At the B2GP-PLYP-D3(BJ)//ωB97X-D3(BJ) level, the gas-phase dissociative ionization e⁻ + SnH3(OH) → SnH3⁺ + OH + 2 e⁻ (remark: not checked against measurements) shows a thermochemical onset at 0 K of 11.40 eV.
According to PBE0-D3(BJ)//ωB97X-D3(BJ), the gas-phase ion-pair formation e⁻ + In(dmp) → In⁻ + dmp⁺ (rearranged) + e⁻ (dmp: 3-dimethylaminopropyl) (remark: not checked against measurements; an atom's spin-orbit lowering may be too small) has a thermochemical onset at 0 K of 7.04 eV.
At the r²SCAN-D4//ωB97X-D3(BJ) level, the gas-phase dissociative ionization e⁻ + Hacac → acac⁺ (rearranged) + H + 2 e⁻ (parent molecule: acetylacetone (enol), acac: the neutral radical of the acetylacetonato ligand) shows a thermochemical onset at 0 K of 12.39 eV.
At the CCSD(T)//ωB97X-D3(BJ) level, electron ionization of gaseous IrH(PF3) with neutral loss of IrH to leave PF3⁺ and 2 free electrons (remark: not checked against measurements; includes a large, rough spin-orbit shift) shows a thermochemical onset at 0 K of 13.78 eV.
At the CCSD(T)//ωB97X-D3(BJ) level, the O-loss channel forming PF3⁻ in DEA to gaseous POF3 (remark: not checked against measurements) shows a thermochemical onset at 0 K of 6.03 eV.
At the CCSD(T)//ωB97X-D3(BJ) level, the gas-phase dissociative ionization e⁻ + Ni(OMe) → Ni + OCH3⁺ (rearranged) + 2 e⁻ (remark: not checked against measurements; spin-contaminated) shows a thermochemical onset at 0 K of 10.02 eV.
According to ωB97M-V//ωB97X-D3(BJ), the gas-phase dissociative ionization e⁻ + GeMe(OMe) → Ge(OMe)⁺ + CH3 + 2 e⁻ (remark: not checked against measurements) has a thermochemical onset at 0 K of 9.21 eV.
According to r²SCAN-D4//ωB97X-D3(BJ), the gas-phase ion-pair formation e⁻ + SiF(NH3) → SiF⁻ + NH3⁺ + e⁻ (remark: not checked against measurements) has a thermochemical onset at 0 K of 9.80 eV.
According to CCSD(T)//ωB97X-D3(BJ), the Li⁺ + F + 2e⁻ channel of gas-phase LiF electron ionization (remark: not checked against measurements) has a thermochemical onset at 0 K of 11.28 eV.
According to ωB97M-V//ωB97X-D3(BJ), the gas-phase dissociative electron attachment e⁻ + Ga(OiPr)2 → Ga(OiPr) + OiPr⁻ (remark: not checked against measurements) has a thermochemical onset at 0 K of -0.22 eV.
According to PBE0-D3(BJ)//ωB97X-D3(BJ), the gas-phase dissociative ionization e⁻ + NHiPr → NiPr + H⁺ + 2 e⁻ (parent molecule: isopropylaminyl radical) (remark: not checked against measurements) has a thermochemical onset at 0 K of 17.19 eV.
At the ωB97M-V//ωB97X-D3(BJ) level, the gas-phase dissociative electron attachment e⁻ + MoCp(OMe) → Mo(OMe)⁻ + Cp (remark: not checked against measurements) shows a thermochemical onset at 0 K of 3.47 eV.
According to ωB97M-V//ωB97X-D3(BJ), the gas-phase dissociative electron attachment e⁻ + (CF3)2C=CH2 → CF3CCH2 + CF3⁻ (parent molecule: hexafluoroisobutene) (remark: not checked against measurements) has a thermochemical onset at 0 K of 2.78 eV.
According to B2GP-PLYP-D3(BJ)//ωB97X-D3(BJ), the gas-phase dissociative ionization e⁻ + Ir(hfac)(C2H4) → Ir(hfac)⁺ + C2H4 + 2 e⁻ (hfac: hexafluoroacetylacetonato) (remark: not checked against measurements) has a thermochemical onset at 0 K of 10.63 eV.
At the ωB97M-V//ωB97X-D3(BJ) level, the gas-phase ion-pair formation e⁻ + Ru(allyl)I(CO)3 → Ru(allyl)(CO)3⁺ + I⁻ + e⁻ (remark: not checked against measurements) shows a thermochemical onset at 0 K of 6.11 eV.
At the ωB97M-V//ωB97X-D3(BJ) level, the gas-phase dissociative ionization e⁻ + nBuNH2 → nPr + CH2NH2⁺ + 2 e⁻ (parent molecule: butylamine) shows a thermochemical onset at 0 K of 9.65 eV.
At the ωB97M-V//ωB97X-D3(BJ) level, the gas-phase dissociative ionization e⁻ + AlCl(NHtBu) → Al(NHtBu)⁺ + Cl + 2 e⁻ (remark: not checked against measurements) shows a thermochemical onset at 0 K of 11.07 eV.
At the B2GP-PLYP-D3(BJ)//ωB97X-D3(BJ) level, the gas-phase ion-pair formation e⁻ + MoCp2(OH) → MoCp2⁺ + OH⁻ + e⁻ (remark: not checked against measurements) shows a thermochemical onset at 0 K of 7.39 eV.
At the B2GP-PLYP-D3(BJ)//ωB97X-D3(BJ) level, ion-pair dissociation of gaseous CrI into Cr⁺ and I⁻ by electron impact (remark: not checked against measurements) shows a thermochemical onset at 0 K of 6.57 eV.
According to ωB97M-V//ωB97X-D3(BJ), the gas-phase dissociative electron attachment e⁻ + GaMe2(acac) → GaMe2 + acac⁻ (acac: acetylacetonato) (remark: not checked against measurements) has a thermochemical onset at 0 K of 1.95 eV.
At the PBE0-D3(BJ)//ωB97X-D3(BJ) level, the gas-phase dissociative ionization e⁻ + GeCl(OMe) → Ge(OMe) + Cl⁺ + 2 e⁻ (remark: not checked against measurements) shows a thermochemical onset at 0 K of 17.27 eV.
According to B2GP-PLYP-D3(BJ)//ωB97X-D3(BJ), the gas-phase dissociative ionization e⁻ + CH2OMe → OCH3⁺ (rearranged) + CH2 + 2 e⁻ (parent molecule: methoxymethyl radical) (remark: not checked against measurements) has a thermochemical onset at 0 K of 11.30 eV.
At the CCSD(T)//ωB97X-D3(BJ) level, the gas-phase dissociative electron attachment e⁻ + SiMe2(CF3) → SiMe2 + CF3⁻ (remark: not checked against measurements) shows a thermochemical onset at 0 K of 0.92 eV.
At the B2GP-PLYP-D3(BJ)//ωB97X-D3(BJ) level, the gas-phase dissociative electron attachment e⁻ + Ga(CH2Ph)Cl2 → Ga(CH2Ph)Cl⁻ + Cl (remark: not checked against measurements) shows a thermochemical onset at 0 K of 2.07 eV.
According to B2GP-PLYP-D3(BJ)//ωB97X-D3(BJ), the gas-phase ion-pair formation e⁻ + GaMe(hfac) → GaMe⁺ + hfac⁻ + e⁻ (hfac: hexafluoroacetylacetonato) (remark: not checked against measurements) has a thermochemical onset at 0 K of 7.11 eV.
According to PBE0-D3(BJ)//ωB97X-D3(BJ), the gas-phase electron-impact dissociative ionization e + GaCl3(NH3) → GaCl2(NH3)⁺ + Cl + 2e (remark: not checked against measurements) has a thermochemical onset at 0 K of 11.09 eV.
At the PBE0-D3(BJ)//ωB97X-D3(BJ) level, the gas-phase dissociative ionization e⁻ + Ni(CO)3(SMe2) → Ni(CO)2(SMe2)⁺ + CO + 2 e⁻ (remark: not checked against measurements; the double hybrid and the other functionals disagree) shows a thermochemical onset at 0 K of 7.86 eV.
At the r²SCAN-D4//ωB97X-D3(BJ) level, the gas-phase dissociative ionization e⁻ + CoH(chd) → CoH⁺ + chd + 2 e⁻ (chd: 1,3-cyclohexadiene) (remark: not checked against measurements) shows a thermochemical onset at 0 K of 10.26 eV.
According to r²SCAN-D4//ωB97X-D3(BJ), the gas-phase dissociative ionization e⁻ + CoMe(CO)2 → Co(CO)2⁺ + CH3 + 2 e⁻ (remark: not checked against measurements) has a thermochemical onset at 0 K of 9.12 eV.
According to r²SCAN-D4//ωB97X-D3(BJ), the gas-phase ion-pair formation e⁻ + Sb(OMe) → Sb⁻ + OCH3⁺ (rearranged) + e⁻ (remark: not checked against measurements) has a thermochemical onset at 0 K of 8.75 eV.
At the B2GP-PLYP-D3(BJ)//ωB97X-D3(BJ) level, the gas-phase dissociative ionization e⁻ + HfCl4(OMe2) → HfCl4 + Me2O⁺ + 2 e⁻ (remark: not checked against measurements) shows a thermochemical onset at 0 K of 10.65 eV.
According to PBE0-D3(BJ)//ωB97X-D3(BJ), the reaction GeO(OH)(g) + e⁻ → GeO(g) + OH⁻(g) (remark: not checked against measurements) has a thermochemical onset at 0 K of 0.17 eV.